First-principles data

r2SCAN+rVV10 gives one Ar atom in hydrogenated amorphous carbon (a-C:H, 36 at.% H, C96H54 cell) (at one cell's lowest site, centred 2.4 Å from the nearest atom of the undisturbed glass, closest contact Ar to H 2.55 Å, at rest) (remark: the glass is a bond-switching model) a highest harmonic vibrational wavenumber of the guest in the rigid glass of 150 1/cm, a 2nd highest harmonic normal-mode frequency of the gas species with the glass network fixed of 110 1/cm and a 3rd highest harmonic vibrational wavenumber of the guest in the rigid glass of 50 1/cm. harmonic transition-state theory on RPBE//rev-vdW-DF2 gives the reaction Al(EtCp)(CH3)2* → Al(CH3)2* + (EtCp)* on Al/Co-terminated CoAl(110) (remark: may include the slab's own magnetism; only an estimate, as no saddle converged) a log₁₀ of the forward rate constant kf (s⁻¹) at 200 °C of 13.0, a log₁₀ of the forward rate constant kf (s⁻¹) at 300 °C of 13.1, a log₁₀ of the forward rate constant kf (s⁻¹) at 400 °C of 13.1, a log10 of the backward rate constant in site⁻¹ s⁻¹ at 300 °C and unit coverages of 5.4 and a log10 of the reaction probability per gas-surface collision at 300 °C of -4.7. DFT (LDA) gives zincblende ZnO with 8.33% Be cation substitution (stress-free, one quasi-random Zn44Be4O48 cell) (remark: not checked against measurements) a unit-cell dimension a of 4.426 Å. rev-vdW-DF2 gives Ta(CH3O)(NH) on N-terminated ε-TaN(10-11) (remark: this method missed its lab check) a reaction energy of formation from solid tantalum and the gases CH4, H2O, NH3 and H2 of -1.90 eV. hybrid DFT (HSE06) gives a F_i-H_i pair in diamond-cubic Ge (at the measured lattice, charge 0, C3v symmetry, local vibrational mode: the highest of 3, mainly a stretch of Ge-H) (remark: the structure may be metastable in r2SCAN; rough, as the stretch pulls hard on its neighbours) a harmonic vibrational frequency (64-site supercell, single k-point) of 2106 1/cm. PBE0-D3(BJ)/SMD//B3LYP-D4 with 12 explicit outer waters predicts that the aqueous half-reaction [Cu(C2O4)(H2O)4] + e⁻ ⇌ [Cu(C2O4)(H2O)]⁻ + 3 H2O (ligand, in any protonation state: oxalate) (remark: the method's mean absolute error on like measurements is 0.19 V) has a standard electrode potential relative to the standard hydrogen electrode (SHE) of -0.05 V. a collision-limit estimate on PBE0-D3(BJ) predicts that the gas-phase reaction Co(acac)(C4H6) → Co(C4H6) + acac (C4H6: butadiene, acac: acetylacetonato) (remark: not checked against measurements; a ground state's spin is unsure) has a log10 of the upper-bound first-order rate constant (s⁻¹) in the high-pressure limit at 200 °C of -25.2, a log10 of the upper-bound first-order rate constant (s⁻¹) in the high-pressure limit at 300 °C of -17.2 and a log10 of the upper-bound first-order rate constant (s⁻¹) in the high-pressure limit at 400 °C of -11.6. DFT (r2SCAN) gives tetragonal (P42/nmc) Hf0.5Zr0.5O2:Gd with Gd at a cation-site fraction of 12.5% and compensating V_O at an O-site fraction of 3.12% (clamped to the polar phase's (111) plane at -2% biaxial strain, in its own lowest orientation, one quasi-random Hf14Zr14Gd4O62 cell) (remark: not checked against measurements; the tetragonal cell is distorted, and is tetragonal only on average; nearer to cubic than to tetragonal) a shortest axis of the pseudocubic unit cell of 5.111 Å, an intermediate pseudocubic lattice parameter of 5.137 Å and a longest pseudocubic lattice parameter of 5.150 Å. HSE06 on r2SCAN geometries gives an O atom (bonded to 2 In and 1 Zn; to 3 In and 1 Zn without the defect; 2.80 Å from the defect) at an O vacancy holding two H (charge 0; as two H on metals; the missing O was bonded to 1 In, 1 Ga and 1 Zn; nearest metals Zn at 1.9 Å, Ga at 1.9 Å, In at 2.3 Å, Zn at 3.4 Å and Zn at 3.5 Å) in amorphous indium gallium zinc oxide with an atomic ratio of In:Ga:Zn = 5:1:6 (remark: such values missed their lab check; a learned potential made the glass) a ¹⁷O QCC (C_Q) of 3.91 MHz. r2SCAN+rVV10 predicts that the reaction Hf(OtBu)4 → HfC16H36O4(H)* (in which the surface's O-H bond parts, with what it took from the surface in brackets; Hf(OtBu)4 = tetrakis(tert-butoxo)hafnium) on amorphous MoO3, OH coverage 4.1 nm⁻² (native MoOx model) (1.46 nm² cell) (remark: not checked against measurements; one patch of a glass that a learned potential made) has a ΔE, separated reactants → adsorbed products, annealed surface of -2.27 eV. DFT (PBEsol) gives oxygen-deficient ferroelectric o-phase HfO2 (Pca2_1), uncompensated, O-site vacancy fraction 3.12% (stress-free, Hf32O62 cell, single domain, axis 1 the long one and 3 along the polarization as counted from fluorite) (remark: not checked against measurements) a piezoelectric tensor element e33 of -1.59 C m⁻², a piezoelectric tensor element e31 of -1.37 C m⁻², a piezoelectric tensor element e32 of -1.37 C m⁻², a piezoelectric tensor element e15 of -0.18 C m⁻² and a piezoelectric tensor element e24 of 0.70 C m⁻². transition-state theory on r2SCAN+rVV10 gives the reaction HfCp(NMe2)3 → C11H22HfN3* + H* (by C-H scission; HfCp(NMe2)3 = (cyclopentadienyl)tris(dimethylamido)hafnium) at a full inhibitor layer of methanethiol (bound by MeSH → CH3S* + ½ H2; 6.3 per nm²) on bare Ru(0001) (1.57 nm² cell, gas at 10 Pa) (remark: not checked against measurements; an unconfirmed saddle; the inhibitors move aside, over an unknown barrier; with estimated vibrations) an activation energy of the reaction from the adsorbed state, from the local Arrhenius slope at 250 °C of 1.48 eV, a log10 of the first-order pre-exponential factor for reaction of the adsorbed species in s⁻¹ at 250 °C of 8.4, a log10 of the first-order rate constant for reaction of the adsorbed species, in s⁻¹, at 250 °C of -5.9 and a log10 of the fraction of impinging molecules that react at 250 °C of -19.4. r2SCAN+rVV10//rev-vdW-DF2 gives cyclo[CCH2CH2CHCCHCH2CH](ads) + O(ads) → cyclo[CCCH2CH2CCHCH2CH](ads) + OH(ads) on Ir(111) (remark: not checked against measurements) a reaction energy with each species adsorbed separately of -0.13 eV. scalar-relativistic r2SCAN gives an isolated pair of neutral Rb and In atoms (lowest electronic state found, positive if the In end is positive) a permanent dipole moment (PDM) at R = 0.3 Å of -0.86 D, a permanent dipole moment (PDM) at R = 0.35 Å of -4.13 D, a permanent dipole moment (PDM) at R = 0.4 Å of 1.34 D, a permanent dipole moment (PDM) at R = 0.45 Å of -1.75 D, a permanent dipole moment (PDM) at R = 0.5 Å of -1.82 D and a permanent dipole moment (PDM) at R = 0.6 Å of -3.33 D. r2SCAN ΔSCF on r2SCAN+rVV10 geometries gives a C atom (in C8H10O2Ru; bonded to 3 C and Ru; one of 2 alike) of reacted tricarbonyl(2,3-dimethylbutadiene)ruthenium (split into C8H10O2Ru (on Al and Ru) and CO (on Ru)) on bare RuAl(110) (coverage 1.00 per nm²) (remark: not checked against measurements; other products may be lower; a charge-transfer final state, so the main line may lie higher) a core-level C 1s binding-energy shift (relative to C bonded to 3 C and Ru in gaseous Ru(dmbd)(CO)3, after adding the adsorbate-free surface's work function) of -1.93 eV and a final-state (screening) part of the C 1s shift (relative to C bonded to 3 C and Ru in gaseous Ru(dmbd)(CO)3, after adding the adsorbate-free surface's work function) of -2.11 eV. rev-vdW-DF2//r2SCAN+rVV10 predicts that the etch step *ReCl + *Cl → ReCl2(g) (the Re is an adatom, and takes Cl from the terrace) on Re(0001) with 3.8×10¹⁴ Cl/cm² on its terrace (1.05 nm² cell) (remark: not checked against measurements; a higher saddle may lie on the way; the open-shell product is less sure) has an overall activation barrier including product desorption (maximum energy increase from any state to a subsequent one) of 6.18 eV. HSE06 on r2SCAN geometries predicts that an O atom (bonded to 2 In and 1 Zn; 3.45 Å from the defect) at an O vacancy holding one H (charge -1; as H on metal; the missing O was bonded to 1 In, 1 Ga and 1 Zn; nearest metals In at 1.5 Å, Ga at 1.7 Å, Zn at 1.9 Å, Zn at 3.4 Å and Zn at 3.4 Å) in amorphous InGaZnO4 with a low mass density of 5.24 g cm⁻³ (remark: such values missed their lab check; a learned potential made the glass; metals trap two of the electrons, and in HSE06 such forms are almost never as stable as charge +1; the sign means little, as η is near 1) has a ¹⁷O QCC (C_Q) of 5.52 MHz. ωB97X-D3(BJ) predicts that gaseous FeI2(CO)3 (name: tricarbonyldiiodoiron) (remark: a ground state's spin is unsure) has a zero-point energy EZP of 0.702 eV. CCSD(T)//ωB97X-D3(BJ) gives the gas-phase ion-pair process e⁻ + GaF(OH) → GaF⁺ + OH⁻ + e⁻ (remark: not checked against measurements) a thermodynamic threshold (T = 0 K) of 10.74 eV. r2SCAN+rVV10//rev-vdW-DF2 predicts that the reaction RhCp(CO)2* + H* → Rh(CO)2* + CpH* on Rh(111) (remark: the same calculation in rev-vdW-DF2 missed its lab check; the path may rise further; only an estimate, as no saddle converged; the slab's lower magnetic state isn't used) has a ΔE‡ from the separately adsorbed reactants of 0.42 eV. ωB97M-V//ωB97X-D3(BJ) predicts that the gas-phase dissociation VO(NH2)3⁺ → VO(NH2)2 + NH2⁺ (remark: not checked against measurements; unsure, as CCSD(T) disagrees) has a 0 K dissociation energy of 5.51 eV. ωB97M-V//ωB97X-D3(BJ) predicts that gaseous C9H12 (SMILES CC1=C(C)C(C)=C(C)[C]1) (remark: not checked against measurements; a ground state's spin is unsure) has an adiabatic IE of 7.18 eV. harmonic transition-state theory on rev-vdW-DF2 gives the elementary step SiHCH3* → CH3* + SiH* on CoSi(100) with mixed Co/Si termination (remark: this method missed its lab check on barriers) a log₁₀ of the forward rate constant kf (s⁻¹) at 200 °C of 2.2, a log₁₀ of the forward rate constant kf (s⁻¹) at 300 °C of 4.0, a log₁₀ of the forward rate constant kf (s⁻¹) at 400 °C of 5.3 and a log10 of the backward rate constant in site⁻¹ s⁻¹ at 300 °C and unit coverages of 8.2. CCSD(T)//ωB97X-D3(BJ) gives the gas-phase ion-pair formation e⁻ + GeH(vinyl) → Ge(vinyl)⁺ + H⁻ + e⁻ (remark: not checked against measurements) a thermodynamic threshold (T = 0 K) of 9.10 eV.